When an O vacancy near the interface of amorphous Al2O3 on SnO(001) (2.6 Å into the amorphous Al2O3 from interface 2, at a site bonded to 3 Al) is calculated with HISS (remark: one site in one model; one charge is only metastable; the same calculation in HSE06 missed its lab check), the Et − Ev (+1/0), SnO is -0.05 eV.